When an As substitutional on P (As_P) in InGaPSb (I2₁2₁2₁) (1-in-8 replacement) is calculated with MGGAC, the calculated largest eigenvalue gap in the neighborhood of the Fermi level is 1.406 eV and the calculated energy gap between occupied and unoccupied states is 1.406 eV.

We ran DD-RSH-CAM on a B substitutional on Al (B_Al) in chalcopyrite silver aluminum ditelluride (1-in-8 replacement) and found that its calculated largest eigenvalue gap in the neighborhood of the Fermi level is 2.175 eV and its calculated energy gap between occupied and unoccupied states is 2.175 eV. In the lab, undoped AgAlTe2 (I-42d) shows a band gap of 2.27 eV.

We ran HSE on a neutral Al monovacancy (V_Al) in thallium tetrafluoroaluminate (C2/c) (24 atoms/cell) and found that its calculated largest eigenvalue gap in the neighborhood of the Fermi level is 3.812 eV and its calculated energy gap between occupied and unoccupied states is 0.000 eV.

When MgZn₅O₆ (Pm) is calculated with GW (G0W0 from r2SCAN), the calculated largest eigenvalue gap in the neighborhood of the Fermi level is 2.717 eV and the calculated energy gap between occupied and unoccupied states is 2.717 eV.

We ran HSE on Ca₉Sn₃O₂ (P-3m1) and found that its calculated largest eigenvalue gap in the neighborhood of the Fermi level is 0.535 eV and its calculated energy gap between occupied and unoccupied states is 0.535 eV.

When an O substitutional on F (O_F) (next to 2 Cd) in Rb₂MgCdF₆ (P4/mmm) (1-in-18 replacement) is calculated with HSE, the calculated largest eigenvalue gap in the neighborhood of the Fermi level is 3.236 eV, the calculated energy gap between occupied and unoccupied states is 3.236 eV, the total spin magnetic moment of the cell is 1 μB and the largest single-site spin moment (m_max) is 0.890 μB.

When Hg₄SSe₃ (Pmm2) is calculated with r2SCAN0, the calculated largest eigenvalue gap in the neighborhood of the Fermi level is 0.821 eV and the calculated energy gap between occupied and unoccupied states is 0.821 eV.

We ran r²SCAN on AgHS (Ama2) and found that its calculated largest eigenvalue gap in the neighborhood of the Fermi level is 1.352 eV and its calculated energy gap between occupied and unoccupied states is 1.352 eV.